At the r2SCAN level, amorphous In18.7Ga15.2Sn5.1O61 (remark: a learned potential made the glass) shows a low-frequency dielectric constant of 14.4. According to r2SCAN, amorphous silicon-selenium (36 at.% Si and 64 at.% Se) (remark: a learned potential made the glass) has a low-frequency dielectric constant of 5.82.